DFT results

crystal; space group; system; functional; remark; energy of formation [eV]
SrMg8Zn4; C2/m; neutral Mg interstitial, 26-atom cell, μ_i = μ_i(pure element); r2SCAN+SOC; doubtful: it includes the strain energy of another functional's geometry; 1.40
KMgBi; P4/nmm; neutral Mg vacancy, 24-atom cell, μ_i = μ_i(pure element); DFT (PBEsol); doubtful; 2.07
Y3ZrRh4; P4/mmm; neutral Y vacancy (14-fold site), 32-atom cell, from the pure elements; r2SCAN meta-GGA; -; 3.16
ScWCr4; F-43m; neutral Sc-on-Cr antisite, 24-atom cell, from the pure elements; r2SCAN meta-GGA; doubtful; 1.66